In3AlP2Sb2 [Pm] | MACE-MPA-0 (machine-learned potential) | cell volume per atom 29 Å^3/atom
ordered Hg0.5Zn0.5S0.25Te0.5Se0.25 [Pm] | PET-OMAD-S (machine-learned potential) | B0 50 GPa
BeZn2CdSeTe3 [Pm], P = 2 GPa | DFT (PBEsol) | cell volume per atom 25 Å^3/atom
TaNi5 [P-62m] | DFT (r2SCAN) | unit cell dimension a 4.428 angstrom | c 4.057 angstrom | crystallographic density Dx 11.43 g/cm³ | average nearest-neighbor distance ⟨dNN⟩ 2.488 angstrom | shortest Ni nearest-neighbour distance 2.470 angstrom | maximum first-shell Ni–neighbour separation r_max 2.741 angstrom
Ca2N2H [C2/c] | hybrid DFT (HSE06) (remark: doubtful: the k-mesh, or the interpolation on it, may be too coarse) | DOS within ~0.2 eV of EF 0.171 states/eV per atom
double perovskite Ba2ScSbO6, ε_biax = +0.75% in the (001) plane | DFT (r2SCAN) | cell volume per atom 14 Å^3/atom
CsHSe [R3m] | DFT (r2SCAN) | B0 10 GPa
LiAg3 [Pm-3m] | rSCAN | cell volume per atom 16 Å^3/atom
Rb2PoI6 [I4/m] | hybrid DFT (HSE06) | computed smallest direct gap 2.628 eV
Cs4TlCl5 [I4] | DFT (PBEsol) (remark: without LO-TO splitting) | highest Γ-point phonon frequency 124 cm⁻¹
BaSrNF [R3m] | hybrid DFT (HSE06) | unit cell dimension a 3.800 angstrom | c 20.06 angstrom | crystallographic density Dx 5.124 g/cm³ | average nearest-neighbor distance ⟨dNN⟩ 2.644 angstrom
monoclinic Pt3Si | DFT-LDA (remark: doubtful: it includes the strain energy of another functional's geometry) | ΔEf -0.5 eV/atom [observed: Pt3Si (phase not stated): formation enthalpy = -211 kJ/mol (298 K)]
ordered GaSbTe2.5Se0.5 [Cm] | PET-OMat-S+D3(BJ) (machine-learned potential) | ΔEf -0.2 eV/atom
Ca2MgPd2 [Immm], ε_biax = +1.6% in the (001) plane | HSEsol | DOS within ~0.2 eV of EF 0.352 states/eV per atom | E_strained − E_unstrained 3.844 meV/atom | mean biaxial stress (tension positive) 1.792 GPa
PdTe [R-3m] | rVV10 (remark: without LO-TO splitting) | highest Γ-point phonon frequency 185 cm⁻¹
ZrTi4VN6 [R3] | DFT (r2SCAN) | ΔEf -1.7 eV/atom